1. monoclinic CsZnInBr4Cl2 (No. 5): B1WC (remark: doubtful: it includes the strain energy of another functional's geometry) formation energy referenced to the P312 phases of CsZnInCl6 and CsZnInBr6 0.512 meV/atom